Calculated properties

crystal, space group, case, functional, remark, surface energy [J/m2]
Ba2PtCu(001) surface, Amm2, -, r²SCAN+rVV10, -, 0.38
Cu6Al5(31-2) surface, Cm, -, DFT-r2SCAN, -, 1.31
sulvanite copper niobium selenide(100) surface, P-43m, -, DFT-r2SCAN, -, 0.46
CuRhSnS4(011) surface, Imma, -, DFT-r2SCAN, may be polar, 0.58
TiW3(110) surface, Fm-3m, -, DFT-r2SCAN, -, 3.04
La4Mg, I4/mmm, (001) surface, r²SCAN+rVV10, -, 0.90
CuCd2GaS4(010) surface, Cm, -, DFT-r2SCAN, -, 0.33
cubic perovskite SrTaO3(310) surface, -, -, r²SCAN+rVV10, -, 1.37
A15 trimolybdenum silicide(111) surface, Pm-3n, -, DFT-r2SCAN, -, 3.05
CaGeN2, I-42d, (110) surface, DFT-r2SCAN, -, 1.47
Zr5N2(21-1) surface, C2/c, -, r²SCAN+rVV10, -, 2.27
ordered CdTe0.25Se0.75(110) surface, P-43m, -, r²SCAN+rVV10, -, 0.43